{"formula": "AlB2-type MnB2", "sg": "P6/mmm", "xc": "r2SCAN", "unscreened Drude plasma energy [eV]": 2.70, "opaque-surface solar absorptance α_sol [%]": 46, "light transmittance τ_v of a 10 nm layer [%]": 30, "spectral width of the indefinite-permittivity range [eV]": 0.00, "avg. Im ε_inter for λ from 800 to 2500 nm": 39}
{"formula": "Sr2Au6Al", "sg": "Fm-3m", "xc": "r2SCAN", "unscreened Drude plasma energy [eV]": 5.75, "energy of the lowest plasmon mode [eV]": 10.83, "plasmonic figure of merit −ε′/ε″ at 633 nm": 0.56, "opaque-surface solar absorptance α_sol [%]": 31, "light transmittance τ_v of a 10 nm layer [%]": 24, "avg. Im ε_inter for λ from 800 to 2500 nm": 28}
{"formula": "hexagonal YRh₃Si₂", "sg": "P6/mmm", "xc": "r2SCAN", "unscreened Drude plasma energy [eV]": 5.03, "minimum unscreened plasma energy over polarizations [eV]": 2.86, "energy of the lowest plasmon mode [eV]": 19.00, "opaque-surface solar absorptance α_sol [%]": 38, "light transmittance τ_v of a 10 nm layer [%]": 27, "spectral width of the indefinite-permittivity range [eV]": 0.00}
{"formula": "trigonal niobium subcarbide", "sg": "P3̄m1", "xc": "r2SCAN", "unscreened Drude plasma energy [eV]": 3.17, "minimum unscreened plasma energy over polarizations [eV]": 3.09, "opaque-surface solar absorptance α_sol [%]": 45, "light transmittance τ_v of a 10 nm layer [%]": 20, "avg. Im ε_inter for λ from 800 to 2500 nm": 38}
{"formula": "monoclinic Sc₅SiTe₅", "sg": "C2/m", "xc": "r2SCAN+rVV10", "unscreened Drude plasma energy [eV]": 2.55, "minimum unscreened plasma energy over polarizations [eV]": 2.32, "energy of the lowest plasmon mode [eV]": 0.74, "extent of the optically clear region above the plasmon energy [eV]": 0.00, "opaque-surface solar absorptance α_sol [%]": 63, "light transmittance τ_v of a 10 nm layer [%]": 35}
{"formula": "trigonal La₃NiAl₂O₉", "sg": "P3̄m1", "xc": "r2SCAN+U", "unscreened Drude plasma energy [eV]": 1.12, "minimum unscreened plasma energy over polarizations [eV]": 0.42, "energy of the lowest plasmon mode [eV]": 0.84, "extent of the optically clear region above the plasmon energy [eV]": 0.17, "opaque-surface solar absorptance α_sol [%]": 82, "light transmittance τ_v of a 10 nm layer [%]": 90}
{"formula": "ScMgPd2Ga2", "sg": "P-3m1", "xc": "r2SCAN", "unscreened Drude plasma energy [eV]": 6.25, "energy of the lowest plasmon mode [eV]": 13.47, "plasmonic figure of merit −ε′/ε″ at 633 nm": 0.70, "opaque-surface solar absorptance α_sol [%]": 34, "light transmittance τ_v of a 10 nm layer [%]": 41, "spectral width of the indefinite-permittivity range [eV]": 0.00}
{"formula": "tetragonal NiRh₄Zn₂Ge", "sg": "P4/mmm", "xc": "r2SCAN", "unscreened Drude plasma energy [eV]": 4.08, "minimum unscreened plasma energy over polarizations [eV]": 3.98, "energy of the lowest plasmon mode [eV]": 19.32, "plasmonic figure of merit −ε′/ε″ at 633 nm": 0.01, "opaque-surface solar absorptance α_sol [%]": 41, "light transmittance τ_v of a 10 nm layer [%]": 19}